formula & case & method & remark & result \\
\hline
methylated amorphous SiO2 (a model of SiOCH), with 2.8 Si-CH3 and 1.4 OH per nm², carrying the product of O-H* + CoCp(CO)2 → O-Co(CO)2* + CpH & H2 adsorbed, 1.45 nm² surface unit cell & rev-vdW-DF2//r²SCAN+rVV10 & not checked against measurements; a structure isn't fully relaxed; one patch of a glass that a learned potential made; the slab may have a lower form & adsorption energy of the intact molecule, negative when bound -0.12 eV \\
surface-hydroxylated (-111)-oriented monoclinic HfO$_2$ carrying 2.3 terminally bound and 2.3 bridged OH per nm² & reaction OH* + BuSH → SBu* + H2O (BuSH = butanethiol), 1.31 nm² supercell, gas pressure 10 Pa & transition-state theory on r²SCAN+rVV10 & this method missed its lab check on sticking probabilities; a lower path may exist; with estimated vibrations & log₁₀ of the Arrhenius prefactor for the surface reaction starting from the adsorbed state, in s⁻¹, at 250 °C 12.6; log10 k$_{fwd}$ (k$_{fwd}$ in s⁻¹, adsorbed reactant) at 250 °C 9.9 \\
bare W(110) & Hf(NO3)4 adsorbed on a full inhibitor layer of butanethiol (bound by BuSH → C4H9S* + ½ H2; 6.1 per nm²), 1.48 nm² cell & r²SCAN+rVV10 & not checked against measurements; the adsorbed precursor is ionized, so this holds only at about one per cell & adsorption energy of the intact molecule, negative when bound -0.85 eV \\
bare TiN(100) & reaction MoO2Cl2 → MoO2Cl* + Cl* at a full inhibitor layer of iodoethane (bound by EtI → C2H5* + I*; 1.7 per nm²), less one molecule per cell,, 1.78 nm² cell & r²SCAN+rVV10 & not checked against measurements; its electronic state is in doubt & ΔE, separated reactants → adsorbed products -3.53 eV \\
pristine Ru(0001) & inhibitor layer of pinacolborane (bound by HBpin → BC6H12O2* + ½ H2), 1.57 nm² surface unit cell & r²SCAN+rVV10 & this method missed its lab check on layers' densities and losses & differential reaction energy per molecule between coverages of 0 and 0.6 nm⁻² -1.46 eV \\
pristine Cu(111) & reaction HfCp(OMe)3 → Hf(C5H5)(OMe)2* + OMe* (HfCp(OMe)3 = (cyclopentadienyl)trimethoxohafnium) at a full inhibitor layer of acetylacetone (enol) (bound by Hacac → C5H7O2* + ½ H2; 2.7 per nm²), less one molecule per cell,, 1.48 nm² surface unit cell & r²SCAN+rVV10 & not checked against measurements; a lower path may exist; the inhibitors move aside, over an unknown barrier & E$_{TS}$ relative to the separated reactants -0.30 eV; activation barrier relative to the adsorbed state 0.63 eV; change in transition-state energy on inhibition, inhibited minus uninhibited, most favourable site on each surface 0.45 eV \\